## monoclinic LaBi3Se6 [P2_1/m, no. 11]
r²SCAN+rVV10 results
G: 17 GPa
E: 44 GPa